Simulation summary

HSE06 on r2SCAN+rVV10 geometries gives the Al2Se3/Al2Se3 bilayer with α-In2Se3-type layers, octahedral sides outward and stacking sequence AcBbA BcCaB (anion positions in capital letters, lowest atomic plane first) (remark: not checked against measurements) a site-averaged interlayer electrostatic potential difference φ_upper − φ_lower of 4.8 mV.